Computed values

With r²SCAN, we obtain for a (010) film of HfZr3Nb (about 14 Å thick (on the ordered crystal's own axes), with Ti for the outermost Zr) a density of states within about 0.2 eV of the Fermi level of 1.338 states/eV per atom. Calculations on Gd substituting for W in NiWO4 (space group P2/c) (1 in 4) with GGA-PBEsol (remark: not the ground state; doubtful) yield a net spin moment of the cell of 2 μB and a largest spin moment on one atom of 6.673 μB. With HSE03, we obtain for O substituting for N (site 8 of 8) in Hf2Zr5TaN8 (space group P1) (1 in 16) a density of states within about 0.4 eV of the Fermi level of 0.234 states/eV per atom. Calculations on YScN2 (space group C2/m) with HSE03 yield a theoretical smallest direct gap of 1.463 eV. Calculations on a neutral vacancy on the H sublattice (site 2 of 2) in clinohedrite (CaH2ZnSiO5) (40-atom cell, from the pure elements) with GGA-PBEsol yield a defect formation energy of 3.4 eV. With HSE06, we obtain for the (110) surface of La3RhSe2 (space group I4/mmm) (12.1 Å film) (remark: doubtful: it includes the strain energy of another functional's geometry) a surface energy of 0.5 J/m². Calculations on the (0001) surface plane of Mg2Sc3Pd4 (space group P-3m1) (8.7 Å film) with HISS yield a theoretical band gap of 0.0 eV. Calculations on the (100) surface plane of YZn2Ga2 (space group I4/mmm) (12.1 Å film) with vdW-DF3-opt2 yield a work function of 4.3 eV. With v2-sregTM, we obtain for P substituting for N (site 1 of 4) in TiNbW4N6 (space group Pmm2) (1 in 12) a density of states within about 0.4 eV of the Fermi level of 0.417 states/eV per atom. With rMS-RPBEl, we obtain for Mg2NiCu3 (space group R-3m) a density of states within about 0.4 eV of the Fermi level of 0.400 states/eV per atom. With HSE06, we obtain for the (100) surface plane of CaTiN2 (space group Pmmn) (5.4 Å film) a theoretical smallest direct gap of 2.696 eV. Calculations on brannerite UTi2O6 with optPBE-vdW (remark: doubtful) yield a density of states within about 0.2 eV of the Fermi level of 0.659 states/eV per atom and a spin polarisation near the Fermi level of 93.92 %. Calculations on Au3In2Bi2 (space group C2/m) with GGA-PBEsol yield a shortest distance between two atoms of 2.794 Å. With r2SCAN+SOC, we obtain for La4InCl5 (space group P-1) a density of states within about 0.4 eV of the Fermi level of 0.503 states/eV per atom. Calculations on the (001) surface of MnAlSi (space group P4/nmm) (11.4 Å film) with MS-B86bl (remark: doubtful: it includes the strain energy of another functional's geometry) yield a surface energy of 1.7 J/m². With HSE06, we obtain for Ge2Sb4SeTe7 (space group Pm) a theoretical widest gap near the Fermi level of 0.231 eV and a theoretical gap between filled and empty levels of 0.231 eV. Calculations on Ni2AgSn4 (space group R-3m) with PET-OMat-S (machine-learned potential) yield a bulk modulus of 74 GPa. Calculations on V5Se4 (space group I4/m) with HISS yield a density of states within about 0.4 eV of the Fermi level of 0.452 states/eV per atom. With r²SCAN, we obtain for a neutral vacancy on the Al sublattice in ordered In0.875Al0.125 (space group Fm-3m) (32-atom cell) (remark: doubtful) a density of states within about 0.4 eV of the Fermi level of 0.532 states/eV per atom. With HSE12s, we obtain for a film, in (001) orientation, of NbGe (about 10 Å thick, with Ti for the outermost Nb) a theoretical band gap of 0.0 eV. With r2SCAN+rVV10, we obtain for MnFe6Ga (space group P-6m2) a density of states within about 0.4 eV of the Fermi level of 0.671 states/eV per atom, a spin polarisation near the Fermi level of -50.63 % and a largest spin moment on one atom of 3.822 μB. With r²SCAN, we obtain for Ge substituting for Sb (site 1 of 2) in ordered InAs0.5Sb0.5 (space group P1) (1 in 8) a theoretical gap between filled and empty levels of 0.000 eV. With LDA, we obtain for Ti substituting for Ru in BiRuF6 (space group R-3) (1 in 4) a net spin moment of the cell of 2 μB and a largest spin moment on one atom of 0.625 μB. Calculations on the (010) surface of Nb3AsP2 (space group Fdd2) (3.6 Å film) with r²SCAN yield a work function of 4.3 eV. Calculations on VTa2Si2 (space group P4/mbm) with PBEsol+DMFT yield a theoretical band gap of 0.0 eV. With r²SCAN, we obtain for the (111) surface plane of Pd6BBi2 (space group Fm-3m) (9.6 Å film) (remark: doubtful) a density of states within about 0.2 eV of the Fermi level of 0.498 states/eV per atom. Calculations on Ta2Se5 (space group Pmmn) with r2SCAN+D3(BJ) yield a volume of 32 Å³ per atom. Calculations on a neutral P-on-Zn antisite in AcZn2PN4 (space group I-42m) (32-atom cell) with r2SCAN+D4 yield a net spin moment of the cell of 1 μB and a largest spin moment on one atom of 0.170 μB. With TPSS, we obtain for Ir10CoAu (space group C2/m) (remark: doubtful: it includes the strain energy of another functional's geometry) an energy of mixing from Ir5Au and Ir5Co in the Cmmm structure of 23.77 meV/atom. With HISS, we obtain for LaTi7Ni4 (space group Cm) (close pair) (remark: doubtful: it includes the strain energy of another functional's geometry) an interaction energy of the pair (negative for attraction) of -2.235 eV. With HSE06, we obtain for the (100) surface plane of TiTa (space group Cmmm) (4.6 Å film) (remark: doubtful: it includes the strain energy of another functional's geometry) a surface energy of 2.3 J/m². With r²SCAN, we obtain for Bi substituting for Nb (site 1 of 3) in Nb3V2CN4 (space group P3m1) (1 in 12) a density of states within about 0.4 eV of the Fermi level of 0.374 states/eV per atom.